Calculated properties

Calculations on a thin film exposing the (100) face of HfNbPd (about 8 Å thick (on the ordered crystal's own axes), with Pt for the outermost Pd) with DFT (PBEsol) yield a N(E) within ~0.2 eV of E_F of 0.809 states/eV per atom.